Simulation summary

At the r²SCAN level, Au5Ga4 in I4/m, No. 87 shows an interband ε_2 at 0.5 eV of 89, an interband ε_2 at 0.75 eV of 73, an interband ε_2 at 1 eV of 58, an interband ε_2 at 1.25 eV of 33, an interband ε_2 at 1.5 eV of 26 and an interband ε_2 at 2 eV of 20.
At the r2SCAN+rVV10 level, In4SnBi4 in I4/m, No. 87 shows an interband ε_2 at 0.5 eV of 171, an interband ε_2 at 0.75 eV of 93, an interband ε_2 at 1 eV of 74, an interband ε_2 at 1.25 eV of 59, an interband ε_2 at 1.5 eV of 45 and an interband ε_2 at 2 eV of 26.
According to r²SCAN, ScAu5Zn6 in Immm has an interband ε_2 at 0.5 eV of 107, an interband ε_2 at 0.75 eV of 69, an interband ε_2 at 1 eV of 46, an interband ε_2 at 1.25 eV of 46, an interband ε_2 at 1.5 eV of 44 and an interband ε_2 at 2 eV of 30.
According to r²SCAN, ZrCoP in P63/mmc has an interband ε_2 at 0.5 eV of 38, an interband ε_2 at 0.75 eV of 30, an interband ε_2 at 1 eV of 25, an interband ε_2 at 1.25 eV of 24, an interband ε_2 at 1.5 eV of 20 and an interband ε_2 at 2 eV of 14.